DFT results

Calculations on Mn2Pt3Zn (P-3m1) with PBEsol+DMFT (remark: not the ground state) yield a theoretical E_g of 0.00 eV.
Calculations on Mn3Si (Pm-3n) (pressurized to 8 GPa) with PBEsol+DMFT yield a theoretical E_g of 0.00 eV. Experiment gives Mn3Si (Fm-3m) at ambient pressure a band gap of 0 eV (metallic, no gap).
Calculations on Gd4PtHg2Ga (Pmmm) (-2.25% uniaxial strain along [010], other dimensions held) with DFT-r2SCAN yield a theoretical E_g of 0.00 eV.
With TASK, we obtain for Mg8SeTe7 (Fmm2) (+0.75% isotropic strain within the (100) plane) a theoretical E_g of 4.21 eV.
Calculations on Sr3MoO6 (P21/c) with DFT-HSE06 yield a theoretical E_g of 3.69 eV.
With DFT-HSE06, we obtain for Fe2MnPt (Fm-3m) a theoretical E_g of 0.00 eV.
With mBJ, we obtain for MgCd3Te4 (R3m) a theoretical E_g of 1.95 eV.
Calculations on CsTlZn2P2 (P-3m1) with DFT-HSE06 yield a theoretical E_g of 0.97 eV.